Simulation summary

Fm-3m BaS(100) on Cc Ga2Se3(010) was studied in r2SCAN+rVV10, where its ideal work of separation equals 0.552 J m-2, its shortest nearest-neighbour distance across the interface equals 2.24 angstrom and its interface dipole equals -1.71 eV.
Within r2SCAN+rVV10, copper cadmium tin sulfide (001) (I-42m)/Bi2OS2(001) (P4/nmm) is found to have an ideal work of separation of 0.502 J m-2, a shortest nearest-neighbour distance across the interface of 2.32 angstrom and an interface dipole of 0.572 eV.
Within r2SCAN+rVV10, copper indium sulfide (110) (I-42d)/zinc selenide (110) (F-43m) is found to have an ideal work of separation of 1.16 J m-2, a shortest nearest-neighbour distance across the interface of 2.32 angstrom and an interface dipole of 0.0178 eV.
Within r2SCAN+rVV10, diplatinum silicide (112) (I4/mmm)/ruthenium(10-10) (P63/mmc), lattice match 3 is found to have an ideal work of separation of 4.77 J m-2, a shortest nearest-neighbour distance across the interface of 2.38 angstrom and a V_CPD of 0.444 eV.
Sn(100) on CaF2(110) (fluorite structure) was studied in r2SCAN+rVV10 (remark: this method failed a lab check: a work of adhesion's change between two substrates), where its ideal work of separation equals 0.340 J m-2, its metal–substrate work of adhesion Wa (not exceeding 2σ_metal) equals 0.344 J m-2 and its contact angle equals 115 degrees.
Au(111) on Hf-ended SrHfO3(101) (orthorhombic perovskite structure) was studied in r2SCAN+rVV10 (remark: this method failed a lab check: a work of adhesion's change between two substrates), where its ideal work of separation equals 1.04 J m-2, its metal–substrate work of adhesion Wa (not exceeding 2σ_metal) equals 1.04 J m-2 and its contact angle equals 98.7 degrees.
SrNbO3(010) (Pnma)/chromium aluminum carbide (0001) (P63/mmc) was studied in r2SCAN+rVV10, where its ideal work of separation equals 3.34 J m-2, its shortest nearest-neighbour distance across the interface equals 1.98 angstrom and its V_CPD equals -2.50 eV.
Within r2SCAN+rVV10, tin(100) (I41/amd)/Nb3S4(11-20) (P63/m) is found to have an ideal work of separation of 0.920 J m-2, a shortest nearest-neighbour distance across the interface of 2.62 angstrom and a V_CPD of -0.521 eV.